When Sn replacing vanadium in a sheet of VTe4 (1/4 substitution) is calculated with DFT-r2SCAN (remark: doubtful: the moment doesn't fit the electron count, so bands are partly filled on this k-mesh), the net spin magnetic moment per cell is 4.031 μ_B and the maximum site-projected spin moment is 2.124 μ_B. We ran DFT-PBEsol on CrIr2 (Cmcm) and found that its mean atomic volume is 13.1 Å^3/atom. We ran r²SCAN+SOC on I replacing Te (site 2 of 2) in Sc4GeTe3 (Cmmm) (1/12 substitution) and found that its average DOS within approximately ±0.4 eV of the Fermi level is 0.516 states/eV per atom. We ran vdW-DF3-opt2 on a (010)-oriented surface of Ga2InN2As (Imm2) (7.3 Å slab) and found that its E_vac − E_F is 4.05 eV. We ran r²SCAN+SOC on Pt3Cu2 (P-3m1) (remark: doubtful: it includes the strain energy of another functional's geometry) and found that its E_f is -0.12 eV/atom. We ran DFT-PBEsol on WRuNi2 (I4/mmm) and found that its average DOS within approximately ±0.2 eV of the Fermi level is 1.076 states/eV per atom and its average band velocity magnitude at E_F is 2.492 10⁵ m/s. We ran r²SCAN+D3(BJ) on I substituting for S in β-GaS (P63/mmc) (1 in 16) and found that its substitution energy E_sub is 2.17 eV. We ran DFT-r2SCAN on a (110) surface slab of NiPtFe4 (ca. 8 Å thick, in the ordered crystal's own setting, outermost Fe sites occupied by Ru) and found that its magnetic moment is 1.26 μ_B/atom. We ran DFT-PBEsol on a (110)-oriented surface of ordered Hf0.5Zr0.5Ga (I41md) (4.1 Å slab) and found that its surface energy γ is 1.88 J/m2. We ran mBEEF on a neutral vacancy on the Zr sublattice in SnZrRa2O6 (Fm-3m) (pure-element reservoirs, 40-atom supercell) and found that its ΔE_f is 16.94 eV. We ran DFT-HSE06 on As replacing Nb in AlNb2C MAX phase (1/16 substitution) and found that its substitution energy E_sub is 4.72 eV. We ran DFT-r2SCAN on the (11-20) surface of Y2PtTe (R-3m) (10.2 Å film) and found that its E_vac − E_F is 3.39 eV. When a (11-20)-oriented surface of Th2N2Se (P-3m1) (8.0 Å slab) is calculated with DFT-PBEsol, the surface energy γ is 1.22 J/m2. When NiRu4Hf5 (P4/mmm) is calculated with DFT-HSE06, the average DOS within approximately ±0.2 eV of the Fermi level is 0.405 states/eV per atom. When a neutral interstitial N atom in Sc8C3Se3O (R-3m) (supercell of 30 atoms) is calculated with DFT-r2SCAN, the average DOS within approximately ±0.4 eV of the Fermi level is 0.279 states/eV per atom. When Pt3NiNb4 (Fmm2) is calculated with DFT-r2SCAN, the mean atomic volume is 15.8 Å^3/atom.